Simulation summary

| Formula | Case | Theory | Remark | Mass-weighted displacement ΔQ between charge states +3 and +2 [amu^½ Å] | Maximum atomic displacement between charge states +3 and +2 [angstrom] |
|---|---|---|---|---|---|
| m-hafnium dioxide | vacancy-Nb pair (V_O–Nb_Hf), O site with 3 Hf ligands, mean bond length 2.08 Å, net spin moment 0 μB when the charge is +3 and 1 μB when it is +2 | r2SCAN | the pair isn't bound at some charges | 2.57 | 0.21 |